the reaction Rh(C2H4)2(acac)* + H* → Rh(C2H4)2* + Hacac* on Rh(111) precovered with 10.2 H per nm² (1.57 nm² cell, Hacac: acetylacetone (enol), acac: acetylacetonate) was studied in optB88-vdW//rev-vdW-DF2 (remark: the same calculation in rev-vdW-DF2 missed its lab check on clean surfaces' barriers; only an estimate, as no saddle converged), where its activation barrier from the separately adsorbed reactants equals 1.06 eV.
Within RPBE//rev-vdW-DF2, the elementary step MoOCl3* + Al* ⟶ MoOCl2* + AlCl* on Al-precovered Mo(110) at 14.3 Al per nm² (1.12 nm² surface supercell) (remark: it may split as it lands) is found to have an activation barrier from the separately adsorbed reactants of 0.82 eV.
the surface reaction AlCl2* + CuCl* → AlCl3* + Cu* on an Al/Cu-terminated θ-CuAl2(101) slab was studied in optB88-vdW//rev-vdW-DF2 (remark: the same calculation in rev-vdW-DF2 missed its lab check; only an estimate, as no saddle converged), where its activation barrier from the separately adsorbed reactants equals 0.43 eV.
Within r²SCAN+rVV10//rev-vdW-DF2, the reaction Ir(EtCp)(cod)* + O* → Ir(cyclo[CCH2CH2CHCHCH2CH2CH])(EtCp)* + OH* on Ir(211) precovered with 7.7 O per nm² (1.82 nm² cell, cod: 1,5-cyclooctadiene) (remark: the same calculation in rev-vdW-DF2 missed its lab check on clean surfaces' barriers) is found to have an activation barrier from the separately adsorbed reactants of 1.47 eV.
Within r²SCAN+rVV10//rev-vdW-DF2, the reaction Ru(PhEt)(chd)* + O* → Ru(chd)* + cyclo[C(CH2CH3)CH(O)CHCHCHCH]* on Ru(10-11) (PhEt: ethylbenzene, chd: 1,3-cyclohexadiene) (remark: the same calculation in rev-vdW-DF2 missed its lab check; an adsorbed state has a lower form, perhaps behind a barrier; a lower path, on which other bonds change too, may exist; only an estimate, as no saddle converged) is found to have an activation barrier from the separately adsorbed reactants of 1.55 eV.
the reaction Si2H6* + F* → SiH3SiH2* + HF* on Mo/Si-terminated tetragonal MoSi2(110) was studied in r²SCAN+rVV10//rev-vdW-DF2 (remark: the same calculation in rev-vdW-DF2 missed its lab check; an adsorbate has partly split), where its activation barrier from the separately adsorbed reactants equals 1.09 eV.
the reaction Ti(CH3CH(CH3)O)4* + H* → Ti(CH3CH(CH3)O)3* + CH3CH(CH3)OH* on Si-terminated C54-TiSi2(111) precovered with 13.2 H per nm² (1.82 nm² cell) was studied in optB88-vdW//rev-vdW-DF2 (remark: the same calculation in rev-vdW-DF2 missed its lab check on clean surfaces' barriers; the surface itself rearranges; the layer rearranges into a lower form than its reference; the layer has a lower arrangement that the search missed; the layer rearranges into a higher form than its reference, and a lower one may exist; the search may have missed a lower arrangement of the layer; may include a further rebuilding of the surface; the barrier may be too low, as DFT didn't follow the whole path), where its activation barrier from the separately adsorbed reactants equals 1.76 eV.
the reaction ZrBr4* + AlH3* → AlH3Br* + ZrBr3* on Al-terminated D023-ZrAl3(110) was studied in r²SCAN+rVV10//rev-vdW-DF2 (remark: the same calculation in rev-vdW-DF2 missed its lab check; the barrier may be too low, as DFT didn't follow the whole path; a much lower path may exist), where its activation barrier from the separately adsorbed reactants equals 1.54 eV.
Within optB88-vdW//rev-vdW-DF2, the surface reaction RuCl2(ads) + H(ads) → RuCl(ads) + HCl(ads) on Al/Ru-terminated RuAl(110) (remark: the same calculation in rev-vdW-DF2 missed its lab check; the barrier may be too low, as DFT didn't follow the whole path; the saddle is mainly another motion than the bond's breaking) is found to have an activation barrier from the separately adsorbed reactants of 2.02 eV.